PET-MAD-S 1.6 (machine-learned potential) predicts that cubic rhenium trioxide has a G_Hill of 130.5 GPa, a Young's modulus E in the Hill approximation of 334.3 GPa, a ν_VRH of 0.281, an aggregate compressional wave velocity VP of 7.611 km s⁻¹, a polycrystalline transverse sound velocity of 4.200 km s⁻¹ and a ΘD (elastic) of 590.4 K. Experimentally, ReO3 (Pm-3m) has a shear modulus of 110.4 GPa (cubic, 300 K, Hill average from single-crystal elastic constants, ultrasonic pulse), a Poisson's ratio of 0.212 (cubic, 300 K, Hill average from single-crystal elastic constants, ultrasonic pulse) and a Debye temperature of 576.1 K (cubic, single crystal, 293 K, from elastic constants, from Hill average of single-crystal elastic constants, resonance).
EAM (force field) gives Fe₂Pt₃Pd₂ in C2/m a G_Hill of 61.67 GPa, a Young's modulus E in the Hill approximation of 170.4 GPa, a ν_VRH of 0.381, an aggregate compressional wave velocity VP of 4.512 km s⁻¹, a polycrystalline transverse sound velocity of 1.976 km s⁻¹ and a ΘD (elastic) of 277.9 K.
rVV10 gives C7H6N2S8 in C2 a G_Hill of 4.54 GPa, a Young's modulus E in the Hill approximation of 12.41 GPa and a ν_VRH of 0.367.
SevenNet-0 (machine-learned potential) predicts that NiTiO₃ (nickel titanate) in R3 has a G_Hill of 57.20 GPa, a Young's modulus E in the Hill approximation of 150.2 GPa, an energy difference ΔE with respect to the R32 arrangement having 88% dissimilar-atom pairs of 19.30 meV/atom, a ν_VRH of 0.313, an aggregate compressional wave velocity VP of 6.545 km s⁻¹ and a polycrystalline transverse sound velocity of 3.415 km s⁻¹.
DFT-PBEsol gives rock-salt mercury sulfide (remark: doubtful) a G_Hill of 22.84 GPa, a Young's modulus E in the Hill approximation of 62.69 GPa, a ν_VRH of 0.373, an aggregate compressional wave velocity VP of 3.450 km s⁻¹, a polycrystalline transverse sound velocity of 1.555 km s⁻¹ and a ΘD (elastic) of 190.9 K. When HgS (cinnabar, P3121) is measured, the longitudinal speed of sound is 2.4 km/s and the transverse speed of sound is 1.27 km/s. When HgS (phase not stated) is measured, the Debye temperature is 152 K (calorimetric, extrapolated to 0 K).
MACE-MPA-0 (machine-learned potential) gives Cd₄SnS₅ in I4/mmm a G_Hill of 26.54 GPa, a Young's modulus E in the Hill approximation of 69.99 GPa, an elastic constant C11 of 98.02 GPa, an elastic constant C12 of 49.30 GPa, an elastic constant C13 of 45.22 GPa and an elastic constant C33 of 102.5 GPa.
MACE-MPA-0+D3(BJ) (machine-learned potential) gives Ca3SiN3 in R-3 a G_Hill of 59.72 GPa, a Young's modulus E in the Hill approximation of 147.8 GPa, an elastic constant C11 of 184.9 GPa, an elastic constant C12 of 52.00 GPa, an elastic constant C13 of 54.04 GPa and an elastic constant C33 of 157.0 GPa.
PET-OMAD-S (machine-learned potential) gives YRu₂Zn₃ in P6/mmm a G_Hill of 52.42 GPa, a Young's modulus E in the Hill approximation of 139.4 GPa, an elastic constant C11 of 175.2 GPa, an elastic constant C12 of 108.0 GPa, an elastic constant C13 of 102.5 GPa and an elastic constant C33 of 273.9 GPa.